{"compound": "adsorbate-free Ru (0001) facet", "system": "surface Ru atom (bonded to H and 9 Ru, and to Si of the adsorbate; 0.1 Å above the adsorbate-free surface's top heavy atom; one of 3 alike) beside reacted SiH3Cl (split into ClSi (on Ru) and 3 × H (on Ru)), coverage 0.99 × 10¹⁴ cm⁻²", "method": "r2SCAN ΔSCF on r2SCAN+rVV10 geometries", "remark": "its lab check passed, but had no case like this; other products may be lower", "Ru 3d5/2 BE (vs. EF, one-point calibration to experiment) [eV]": 279.62, "Ru 3d5/2 binding energy shift relative to the substrate peak [eV]": -0.37, "initial-state Ru 3d5/2 chemical shift referenced to the substrate signal [eV]": -0.39, "final-state contribution to the Ru 3d5/2 core-level shift relative to the substrate peak [eV]": 0.02}